Simulation summary

We ran DFT-HSE06 on the (110) surface of PtNi5 [P4/mmm] (10.9 Å film) (remark: doubtful: the cells may be in different spin or electronic states, so their differences needn't come from the stated change) and found that its D(E) averaged from about 0.2 eV below to about 0.2 eV above E_F is 0.221 states/eV per atom, its near-E_F spin polarization is -14.17 % and its maximum site-projected spin moment is 1.296 Bohr magnetons.

When an ultrathin sheet of AgSeO₃ [P2₁/m] (1 layer) is calculated with r2SCAN+rVV10, the D(E) averaged from about 0.2 eV below to about 0.2 eV above E_F is 0.554 states/eV per atom.

When a (110)-oriented CaAg₂TeSe₄ surface [Imma] (14.1 Å film) is calculated with DFT-PBEsol, the workfunction is 4.71 eV.

When Pt2S3 [C2/m] is calculated with GAM, the D(E) averaged from about 0.4 eV below to about 0.4 eV above E_F is 0.241 states/eV per atom.